Calculated properties

## amorphous InGaZnO4 of low density (5.53 g/cm³), In atom (bonded to 4 O; 3.59 Å from the defect) at interstitial H (charge -1; as H on metal; nearest metals In at 1.8 Å, In at 2.3 Å, Ga at 3.2 Å, Zn at 3.5 Å and Ga at 3.5 Å)
LAK on r2SCAN geometries results
remark: such values missed their lab check, which had only other elements; a learned potential made the glass; usually not the lowest form at this charge
C_Q (e²qQ/h) of ¹¹⁵In: 174 MHz

## amorphous ternary oxide containing indium and zinc in a mole ratio of 2 to 1, In atom (bonded to 6 O; 2.85 Å from the defect) at interstitial H (charge +1; as a hydroxyl; nearest metals Zn at 2.7 Å, In at 2.7 Å, In at 2.9 Å, Zn at 3.0 Å and In at 3.2 Å)
HSE06 on r2SCAN geometries results
remark: such values missed their lab check, which had only other elements; a learned potential made the glass
C_Q (e²qQ/h) of ¹¹⁵In: 204 MHz

## amorphous In-Ga-Zn oxide (In:Ga:Zn = 5:1:6), In atom (bonded to 5 O; 3.98 Å from the defect) (the higher in coupling of 2 such) at an O vacancy holding two H (charge 0; as two H on metals; the missing O was bonded to 3 In; nearest metals In at 2.0 Å, In at 2.4 Å, In at 2.5 Å, In at 2.6 Å and In at 3.1 Å)
HSE06 on r2SCAN geometries results
remark: such values missed their lab check, which had only other elements; a learned potential made the glass; includes a lasting rearrangement of the glass
C_Q (e²qQ/h) of ¹¹⁵In: 139 MHz

## amorphous form of In2O3, In atom (neighbours O at 2.04, 2.08, 2.19, 2.19 and 2.33 Å; nearest metal In at 3.17 Å; 2.91 Å from the defect) at interstitial H (charge +1; as a hydroxyl; nearest metals In at 2.6 Å, In at 2.8 Å, In at 2.9 Å, In at 3.2 Å and In at 3.3 Å)
LAK on r2SCAN geometries results
remark: such values missed their lab check, which had only other elements; a learned potential made the glass; the sign means little, as η is near 1
C_Q (e²qQ/h) of ¹¹⁵In: -231 MHz
quadrupolar asymmetry parameter η_Q: 0.97

## amorphous In-Ga-Zn-O (In:Ga:Zn = 10:1:1), In atom (bonded to 5 O; to 6 O without the defect; 2.28 Å from the defect) at an O vacancy (charge +2; the missing O was bonded to 3 In; nearest metals In at 2.3 Å, In at 2.3 Å, In at 2.5 Å, In at 3.1 Å and In at 3.2 Å)
r2SCAN meta-GGA results
remark: such values missed their lab check, which had only other elements; a learned potential made the glass
C_Q (e²qQ/h) of ¹¹⁵In: 362 MHz
quadrupolar asymmetry parameter η_Q: 0.55